Calculated properties

Q: What does r2SCAN+rVV10 with the gap of HSE06, with independent particles give for Rb2Bi4Se7 in P21/m?
A: The imaginary refractive index k of the film at 193 nm is 1.24 and the refractive index n of the film at 193 nm is 0.86.

Q: What does r2SCAN give for YPtSi in Pnma?
A: The heat of formation is -1.28 eV per atom.

Q: What does r2SCAN, from the optical spectrum give for Ti3Zn2Ga in Cmmm?
A: The plasma frequency of the Drude term is 4.04 eV.

Task: estimate the r2SCAN result for KNa2GaS3 in P21/c.
Answer: heat of formation -1.27 eV per atom

Q: What does r2SCAN give for SrAgGe2 in Pnma?
A: The shear modulus is 31 GPa and the modulus of elasticity in tension is 80 GPa.

Task: estimate the r2SCAN result for LaRh3P in I4mm.
Answer: cell volume per atom 17.3 Å³ per atom

Q: What does r2SCAN+rVV10 give for a (0001) slab of HoIr3Ge7 in R-3c?
A: The WF is 4.32 eV.

Task: estimate the PBEsol result for Ti5CuGa3 in P63/mcm (wavelength: 555, thickness: 200).
Answer: CIE 1976 colour parameter b* 0.0, C* value in CIELAB colour space 1, flat-surface solar absorptance 45 %, light transmittance τ_v of a layer of thickness 200 nm under daylight illumination 0.00 %, spectral width of the hyperbolic region 0.00 eV and reflectance difference between polarizations at 555 nm 2 points